Computed values

Crystal, Symmetry, Case, observed, Method, Computed smallest direct gap [eV]
magnesium cadmium sulfide (MgCdS2), "P3m1, no. 156", -, -, GLLB-SC, 3.629
ZrS2O6, "P-3m1, no. 164", -, -, GW (G0W0 from r2SCAN), 6.222
8H-ZnS, -, started as P63mc, band gap = 3.83 eV (8H), HSE, 3.311
magnesium niobium oxide (Mg4Nb2O9), "P63/m, no. 176", -, -, r2SCANh, 5.461
cesium rubidium vanadium nitride (CsRbV2N4), "F-43m, no. 216", -, -, HSE, 1.293
rubidium lead rhodium fluoride (RbPbRhF6), "F-43m, no. 216", on the lattice of RbBaRhF6, -, MS2, 2.042
rubidium bismuth chloride (RbBiCl6), "R-3m, no. 166", -, -, HSEsol, 1.876
InGa4PAs4, "R3m, no. 160", at 2 GPa, -, HSE, 1.100
GaAl4PAs4, Imm2, -, -, r2SCAN-L, 1.671
C4H12Cl2PtS2, "P21/c, no. 14", at 1.5 GPa, -, HSE06+D3, 4.134
GeSi5, P2/c, "+3% biaxial strain in the (001) plane, other dimensions held", -, r²SCAN, 0.520
Ba2AsH, "P4/nmm, no. 129", -, -, r²SCAN, 1.012
LaCuSeSO8, "P3m1, no. 156", -, -, DFT-LDA, 0.756
thallium indium selenide (TlInSe2), "I4/mcm, no. 140", on the lattice of TlInTe2, "unstrained TlInSe2 (TlSe type, I4/mcm): smallest direct gap = 1.36 eV (single crystal, forbidden direct transition fit, optical absorption)", LDA (VWN), 0.859
C8H10Se4, "P21, no. 4", -, -, PBE0, 3.191
C2Cl16Si6, P-1, -, -, GW (G0W0 from r2SCAN), 7.651